Simulation summary

We ran HSE on a V_O carrying 2 extra H atoms near the Al₂SiO₅/GaN(0001) heterointerface (0.8 Å into amorphous Al₂SiO₅ from interface 1 (Ga face, (0001), of GaN)) (remark: one site in one model; a lower structure may be missing; not checked against measurements) and found that its E_pass (vs. H₂ molecules, EF at GaN midgap, exothermic if negative) is -1.39 eV.
We ran CCSD(T)//ωB97X-D3(BJ) on the gas-phase dissociative electron attachment e⁻ + La(tBu)Cl2 → La(tBu)Cl⁻ (rearranged) + Cl (remark: not checked against measurements; spin-contaminated) and found that its 0 K thermochemical threshold energy is 4.27 eV.
We ran PBEsol ΔSCF on r²SCAN geometries on the Li_Ga-Si_Ga complex in alpha-gallium(III) nitride (charge -1, atom: Si with 4 N at 1.72 to 1.80 Å, part of the defect) (remark: such values missed their lab check; the frozen core may make Si's shifts 10 to 20% too large) and found that its Si 2p binding energy minus that of silicon substituting for gallium in charge state +1 is -0.99 eV.
When an ordered monolayer of the carboxylic acid C9H18O2 (R-COOH → RCOO* + H*, R = octyl, H* on a surface anion) on bare tetragonal SrTiO3(001), SrO-ended is calculated with rev-vdW-DF2 (remark: not checked against measurements; a small difference, which magnifies errors), the energy change per molecule added on taking the packing density from 3.30 to 4.95 per nm² (negative if energy is released) is -2.0 eV.
We ran r²SCAN molecular dynamics on one impact of a neutral 25 eV Cl atom on HfO₂(-111) (monoclinic, fluorinated, 18.3 F/nm²) (at normal incidence onto a 0 K slab, aimed 0.1 Å from the highest Hf, flight line 0.54 Å from F (height 1.8 Å above the top) and 0.10 Å from Hf (at the top)) (remark: not checked against measurements; one trajectory, not a mean) and found that its kinetic energy of the F ejected from the front is 5.41 eV and its exit angle of the F ejected from the front (from the normal) is 34 degrees.
When the intermediate in the aqueous oxidation of the Si-Si bond of SiH2-SiH2 in the ring SiH2(SiH2)4 (a cluster model of amorphous silicon) by peracetic acid (3 further explicit waters, etchant at 1 mol/L, multistep oxidation; at this point: adduct) is calculated with ωB97M-V/SMD//B3LYP-D4, the Wiberg bond index of the Si–Si bond to the leaving group is 0.94, the IAO partial charge of the central Si is 0.44 e, the IAO charge on the leaving Si is 0.16 e and the Si-O Wiberg bond order (new bond) is 0.28.
We ran ωB97X-D3(BJ) on the gas-phase oxidative addition IrCp + HI → IrHCpI and found that its Hirshfeld charge at the Ir center of the product is 0.09 e.
When the reaction MoCp(CO)2(NO)* + O* → Mo(cyclo[CCHCHCHCH])(CO)2(NO)* + OH* on Mo(111) is calculated with harmonic transition-state theory on rev-vdW-DF2 (remark: this method missed its lab check on barriers; an adsorbate's ring lies on the surface, and has nearly left its metal; further bonds break past the saddle), the log10 of the forward reaction rate per site in s⁻¹ at unit coverages and 200 °C is 1.4, the log10 of the forward reaction rate per site in s⁻¹ at unit coverages and 300 °C is 3.4 and the log10 of the forward reaction rate per site in s⁻¹ at unit coverages and 400 °C is 4.8.
We ran r²SCAN on heavily doped InGaZnO₄ (R3m) in which 1.4×10²¹ bromine atoms per cm³ replace 2.78% of the oxygen atoms (Ga/Zn layer-ordered crystal, charge-neutral dopants repeated periodically, Ga_1Zn_3-coordinated Cs site, cell at the pristine-host r2SCAN lattice, spin-orbit omitted) (remark: the same calculation in HSE06 missed its lab check) and found that its increase in the optical gap ΔEg,opt (undoped host, rigid bands, equal electron density) is 1.350 eV, its electron effective mass from the plasma frequency (undoped host, rigid bands, same n) is 0.467 mₑ and its unscreened plasma energy of the undoped host in the rigid-band approximation at the same electron concentration is 2.01 eV.
When an O atom (bonded to 3 In; 2.75 Å from the defect) (the lower in coupling of 2 such) at interstitial H (charge -1; as H on metal; nearest metals In at 2.1 Å, In at 2.2 Å, In at 2.4 Å, In at 2.5 Å and In at 3.2 Å) in amorphous In2O3 is calculated with r²SCAN (remark: such values missed their lab check; a learned potential made the glass; usually not the lowest form at this charge; includes a lasting rearrangement of the glass), the ¹⁷O NMR quadrupolar coupling parameter C_Q is 5.23 MHz and the quadrupolar asymmetry parameter ηQ is 0.47.
When wurtzite ZnO alloyed with Na and In at 16.7% and 16.7% of the cation sites, respectively (zero pressure, single Zn₃₂Na₈In₈O₄₈ SQS realization, uniform (no nucleation or domain walls) switching through the layered hexagonal structure) is calculated with r²SCAN+rVV10 (remark: this method missed its lab check; real films switch at far lower fields), the Ec (intrinsic, max. path slope, forward) is 5.5 MV/cm and the intrinsic coercive field from the maximum slope of the switching path, backward is 5.4 MV/cm.
When the band of the Si-H stretch of SiH bonded to Ge and two Si (one mode per cell) at the reacting site after the step SiH2Cl* → SiH* + HCl(g) (at two bonded surface atoms (Ge-SiH2Cl and Ge-H)) on otherwise H-covered Si(110) (1.3 nm² cell) is calculated with r²SCAN+rVV10 (remark: not checked against measurements; the product may have lower forms), the IR intensity per cell with the field normal to the surface is 7.5 km/mol.